LDA gives a neutral Ge-on-Te antisite (next to 3 Ag and 3 Sb) in Ag4GeSb3Te8 in R-3m (32-atom cell) an electronic DOS in a window of about ±0.4 eV centered on the Fermi energy of 0.370 states/eV per atom.
r²SCAN+SOC gives Hf substituting for Ti (site 4 of 5) in Ti5VC2N4 in Cm (1 in 15) an electronic DOS in a window of about ±0.4 eV centered on the Fermi energy of 0.364 states/eV per atom.
HSE12s predicts that V₂MoAu intermetallic in P4/mmm, tetragonal has an electronic DOS in a window of about ±0.4 eV centered on the Fermi energy of 0.849 states/eV per atom.
HISS predicts that Fe substituting for Ir (next to 3 Al and 6 Th) in ThIrAl in P31m (1 in 9) has an electronic DOS in a window of about ±0.4 eV centered on the Fermi energy of 0.469 states/eV per atom.
PBEsol predicts that a neutral N vacancy (next to 6 Zr) in HfZr3N4 in P-6m2 (32-atom cell) has an electronic DOS in a window of about ±0.4 eV centered on the Fermi energy of 0.307 states/eV per atom.
OFR2 predicts that AlTa₂C MAX phase in P6₃/mmc, hexagonal has an electronic DOS in a window of about ±0.4 eV centered on the Fermi energy of 0.309 states/eV per atom.
HSE06 gives a zinc substitutional on manganese (ZnMn) in G-phase Al₁₂Mn (1 of 4 replaced) an electronic DOS in a window of about ±0.4 eV centered on the Fermi energy of 0.287 states/eV per atom.
HSE06 predicts that a neutral nickel-site vacancy (VNi) in scandium nickel silicide ScNi₂Si in P6₃/mmc, hexagonal (calculated in a cell of 32 atoms) has an electronic DOS in a window of about ±0.4 eV centered on the Fermi energy of 0.372 states/eV per atom.
PBEsol predicts that a neutral selenium-site vacancy (VSe) (site 2 of 3) in yttrium zinc selenide Y₆ZnSe₅ in C2/m, monoclinic (calculated in a cell of 36 atoms) has an electronic DOS in a window of about ±0.4 eV centered on the Fermi energy of 0.437 states/eV per atom.
SOGGA gives neutral interstitial carbon (Cᵢ) in HfZr₁₂Zn₃ intermetallic in P4/mmm, tetragonal (calculated in a cell of 32 atoms) an electronic DOS in a window of about ±0.4 eV centered on the Fermi energy of 1.013 states/eV per atom.
rev-vdW-DF2 gives a phosphorus substitutional on carbon (PC) (site 1 of 5) in WSi₄C₅ in R3m, rhombohedral (20% P-doped) (remark: doubtful: the average over energy may be far from the value at the Fermi level itself, and can even change the other way) an electronic DOS in a window of about ±0.4 eV centered on the Fermi energy of 0.179 states/eV per atom.
r²SCAN gives Mo substituting for Ta in TaTi3Si2Ge2 in Pmm2 (1 in 4) an electronic DOS in a window of about ±0.4 eV centered on the Fermi energy of 0.523 states/eV per atom.
PBEsol predicts that a neutral Ni interstitial in La2Ni3Zn5 in P-4m2 (30-atom cell) has an electronic DOS in a window of about ±0.4 eV centered on the Fermi energy of 0.616 states/eV per atom.
r²SCAN gives ZrFeGa5 in P4/mmm an electronic DOS in a window of about ±0.4 eV centered on the Fermi energy of 0.372 states/eV per atom.
PBEsol gives a titanium substitutional on zirconium (TiZr) in zirconium molybdenum nitride Zr₃Mo₃N₄ in R32, rhombohedral (1 of 12 replaced) an electronic DOS in a window of about ±0.4 eV centered on the Fermi energy of 0.511 states/eV per atom.
PBEsol predicts that a molybdenum substitutional on arsenic (MoAs) in tetragonal Cu₃AsS₄ (1 of 4 replaced) has an electronic DOS in a window of about ±0.4 eV centered on the Fermi energy of 0.274 states/eV per atom.
PBEsol gives a neutral zirconium-site vacancy (VZr) in ZrNbW₄ intermetallic in F4̄3m, cubic (calculated in a cell of 24 atoms) an electronic DOS in a window of about ±0.4 eV centered on the Fermi energy of 0.581 states/eV per atom.
AM05 predicts that a gallium substitutional on boron (GaB) in niobium boride Nb₃B₂ in P4/mbm, tetragonal (1 of 12 replaced) has an electronic DOS in a window of about ±0.4 eV centered on the Fermi energy of 0.337 states/eV per atom.
PBEsol predicts that F substituting for C in rock-salt NbC in Fm-3m (1 in 16) has an electronic DOS in a window of about ±0.4 eV centered on the Fermi energy of 0.336 states/eV per atom.
r²SCAN+D3(BJ)-ATM gives a neutral strontium-site vacancy (VSr) (16-fold site) in SrPd₂Ga intermetallic in R3̄m, rhombohedral (calculated in a cell of 48 atoms) an electronic DOS in a window of about ±0.4 eV centered on the Fermi energy of 0.387 states/eV per atom.
HSE06 gives Ni substituting for Cu in La2Rh3CuAl4 in P-4m2 (1 in 4) an electronic DOS in a window of about ±0.4 eV centered on the Fermi energy of 0.581 states/eV per atom.
PBEsol gives CaAlF6 in Fm-3m an electronic DOS in a window of about ±0.4 eV centered on the Fermi energy of 1.058 states/eV per atom.
TM gives ZrPd₁₄Au intermetallic in P4/mmm, tetragonal an electronic DOS in a window of about ±0.4 eV centered on the Fermi energy of 1.215 states/eV per atom.
HSE06 gives Hf5ZrTi2N4 in P1 an electronic DOS in a window of about ±0.4 eV centered on the Fermi energy of 0.343 states/eV per atom.